Simulation summary

When Sr2Rh4ZnGa3 [C222, No. 21] is calculated with DFT (r2SCAN), the electronic density of states near the Fermi level (within about 0.4 eV) is 0.344 states/eV per atom.
We ran hybrid DFT (HSE06) on a (10-10)-oriented MnNi3Ga2 surface [P-3m1, No. 164] (10.5 Å thick layer) and found that its electronic density of states near the Fermi level (within about 0.2 eV) is 0.251 states/eV per atom, its spin polarization around the Fermi energy is 13.24 % and its maximum local spin moment is 4.126 μ_B.
When ScRu2Ge2 [I4/mmm] is calculated with LAK, the electronic density of states near the Fermi level (within about 0.4 eV) is 0.509 states/eV per atom.
When a (100)-oriented HfZr2Ga2 surface [P4/mbm, No. 127] (3.6 Å thick layer) is calculated with r2SCAN+SOC, the work function φ is 3.80 eV.